Compound  Symmetry  Theory  Result
BaPt2Zn3  P6/mmm  r2SCAN  electrons per atom (filled shells, Ba 5p) 6.0; band centre from the Fermi level (filled shells, Ba 5p) -13.67 eV; electrons per atom (filled shells, Pt 5d) 9.4; band centre from the Fermi level (filled shells, Pt 5d) -3.17 eV; electrons per atom (filled shells, Zn 3d) 10; band centre from the Fermi level (filled shells, Zn 3d) -7.50 eV
CeMgCl6  #12  r2SCAN+rVV10  electron density of states mass 46 m_e; effective density of conduction states at 300 K 7.9e+21 per cm³; distance to the next conduction band 0.08 eV; hole mass 2.5 m_e; hole mass within layers 1.9 m_e; hole density of states mass 4.3 m_e
TlFeAlF6  C2  r2SCAN+U  magnetisation 0.32 T
CoMnAsO6  C2/c  r2SCAN+U shifted to the HSE06 gap  refractive index at long wavelengths 2.51; electronic permittivity 6.30; refractive index at 589 nm 3.15; birefringence at long wavelengths 0.164; birefringence at 589 nm 1.020; onset of direct absorption at 1 per μm 2.16 eV
Sn5TeSe4  #12  r2SCAN+rVV10  band centre from the Fermi level (filled shells, Te 5p) -3.41 eV; electrons per atom (filled shells, Se 4p) 4.5; band centre from the Fermi level (filled shells, Se 4p) -3.66 eV
C6H12CuN2O8  #43  HSE06  sizes of the largest moments within atomic spheres (Cu) 0.78 μB
neptunium(III) chloride  #176  r2SCAN+U  electrons per atom (filled shells, Np 6d) 1.6; electrons per atom (filled shells, Np 5f) 4.2; band centre from the valence band top (filled shells, Np 5f) -0.32 eV; electrons per atom (filled shells, Cl 3p) 5.3; band centre from the valence band top (filled shells, Cl 3p) -3.13 eV
Cs4Mo5O15(P2O7)  #20  r2SCAN shifted to the HSE06 gap  onset of direct absorption at 1 per μm 4.88 eV; computed onset above band gap 0.09 eV; onset of direct absorption at 10 per μm 5.19 eV; direct absorption at 589 nm 0.00 per μm; efficiency of an ideal solar cell 0.5 μm thick by direct absorption 0.0 %